Computed values

According to PBEsol, Al7 Co2 Ni1 Ru4 (C2/m, #12) (remark: without LO-TO splitting) has a highest Γ-point phonon frequency of 379 cm-1.
At the rev-vdW-DF2 level, C1 Hf2 N3 Zr2 (R-3m, #166) shows a volume of 12 Å³/atom.
According to TM, Cl6 Cs2 Cu1 Ni1 (P-3m1, #164) (remark: doubtful: it includes the strain energy of another functional's geometry) has a formation energy from the elements of -1.3 eV per atom.
At the r²SCAN level, C2 Ni1 U1 (P4/nmm, #129) (remark: doubtful) shows a formation energy from the elements of -0.3 eV per atom.
At the PBEsol level, TiSnPt10P2 (I4/mmm) shows a density of states N(E) averaged over approximately EF ± 0.4 eV of 0.526 states/eV per atom.
According to vdW-DF-cx, Ca1 Sn1 Te2 (P4/mmm, #123) has an electron effective mass of 0.10 m0.
According to r²SCAN, Co (R-3m, #166) has a net magnetic moment μ of 1.8 μB/atom. Measurements on Co (P63/mmc) find a saturation moment per atom of 1.7 μB (0 K).
According to PET-OMat-S (machine-learned potential), Pt2 Si1 (I4/mmm, #139) (+2.4% biaxial strain in the (100) plane) has an energy difference ΔE with respect to the unstrained lattice of 10.05 meV atom⁻¹ and an average in-plane stress (σxx + σyy)/2 (tensile > 0) of 4.238 GPa.
At the HSE06 level, AgCuZnGeTe4 (I-4) (+2% biaxial strain in the (001) plane, other dimensions held) (remark: doubtful) shows a computed bandgap of 0.3 eV.
At the LDA level, 1T-TiS2 (-2% uniaxial strain along [0001]) shows a density of states N(E) averaged over approximately EF ± 0.2 eV of 0.222 states/eV per atom, a Fermi velocity averaged over the Fermi surface of 3.793 10⁵ m/s, an energy difference ΔE with respect to the unstrained lattice of 1.672 meV atom⁻¹ and a uniaxial stress σ (positive in tension) of -1.605 GPa.
At the MGGAC level, Sb (R-3m, #166) (remark: doubtful) shows a Fermi velocity averaged over the Fermi surface of 5.494 10⁵ m/s.
At the PBEsol level, Fe4C2AsSe (P-6m2) shows a density of states N(E) averaged over approximately EF ± 0.2 eV of 0.860 states/eV per atom, a spin polarization near EF of -29.51 % and a maximum site-projected spin moment of 0.982 μ_B.
According to WC, C2 Ge2 Si3 Sn1 (Cm, #8) (at 6 GPa) has a volume of 15 Å³/atom.
According to SG4, Cd1 Ta2 (Fmmm, #69) (remark: without LO-TO splitting) has a highest Γ-point phonon frequency of 174 cm-1.
At the PBEsol level, Cu3 Sn1 (P63/mmc, #194) (+1.5% shear strain between [0001] and [11-20]) shows an energy difference ΔE with respect to the unstrained lattice of 0.688 meV atom⁻¹ and a shearing stress (τ) of 1.025 GPa.
According to r²SCAN, Ga1 Mo1 Zr4 (P4/mcc, #124) has a calculated density of 7.104 g/cc, an avg. NN distance rNN of 2.816 Å, an a of 6.799 Å, a lattice parameter c of 5.365 Å and an average Zr-site bond length (15 nearest neighbors) of 3.285 Å.